r2SCAN-L predicts that the Sc-Pd-Ni-Ga compound ScPdNiGa in F-43m, #216 has a density of states N(E) averaged over approximately E_F ± 0.2 eV of 0.551 states/eV per atom and a ⟨v_F⟩ of 5.352 10⁵ m/s.
r2SCAN predicts that the (100) surface of UPAs in P4/nmm (7.6 Å film) has a density of states N(E) averaged over approximately E_F ± 0.2 eV of 0.839 states/eV per atom, a near-E_F spin polarization of 46.06 % and a largest atomic spin magnetic moment of 1.803 Bohr magnetons.